Computed values

Formula, System, Functional, Remark, Share of the named motion in the band [%]
alpha-cristobalite SiO₂ (101) surface carrying 4.9 × 10¹⁴ single silanols/cm², "band of the skeletal bend at CH bonded to two C and Ru (mixed with the Ru-C stretch of C bonded to O and Ru; skeletal bend at Ru bonded to six C and O; the lower in wavenumber of 2 such; one mode per cell) at the reacting site after the step Ru(chd)(CO)3 → Ru(chd)(CO)2* + CO (chd = 1,3-cyclohexadiene), 1.6 nm² supercell", r²SCAN+rVV10, the product may have lower forms, 28
(-111) facet of monoclinic HfO₂ hydroxylated to 2.3 terminal and 2.3 bridging OH sites per nm², "band of the rock of CH3 bonded to C (mixed with the twist of CH2 bonded to Al and C; wag of CH2 bonded to Al and C; the lower in wavenumber of 2 such; 4 modes per cell) at the reacting site after the step O-H* + AlEt3 → O-AlEt2* + C2H6, 1.3 nm² supercell", r²SCAN+rVV10, the product may have lower forms, 55